Simulation summary

reaction Ir(MeCp)(cod)* + O* → Ir(cyclo[C(CH2)CHCHCHCH])(cod)* + OH* on Ir(111) precovered with 5.0 O per nm², 1.61 nm² cell, cod: 1,5-cyclooctadiene by rev-vdW-DF2 (remark: this method missed its lab check on clean surfaces' barriers) -> activation barrier from the separately adsorbed reactants 1.44 eV
reaction Zr(MeCp)2* → Zr(MeCp)* + (MeCp)* on Si-terminated ZrSi2(021) (axes c < a < b) by harmonic transition-state theory on RPBE//rev-vdW-DF2 (remark: DFT didn't follow the whole path) -> log10 of the forward rate constant in s⁻¹ (200 °C) 1.0, log10 of the forward rate constant in s⁻¹ (300 °C) 3.1, log10 of the forward rate constant in s⁻¹ (400 °C) 4.6, log10 of the backward rate constant in s⁻¹ (300 °C, per site at unit coverages) 0.0